We ran r²SCAN on HSE06 geometries on a complex of Mg incorporated on the Si sublattice and F at an interstitial site (Mg$_{\mathrm{Si}}$–F$_{\mathrm{i}}$) in 4H-SiC (4H polytype, charge +1, spin 1, on the quasi-cubic site of Si, about Cs symmetry, nucleus: Si with 4 C at 1.85 to 1.89 Å, 1.85 Å from the atom with the most spin, mean of 2 alike, the lower in isotropic coupling's size of 2 such) (remark: the isotropic part lacks core polarization) and found that its ²⁹Si isotropic hyperfine coupling constant is 12.9 MHz and its ²⁹Si anisotropic HFCC A$_{aniso}$ (A∥ = A$_{iso}$ + 2A_aniso) is -0.19 MHz.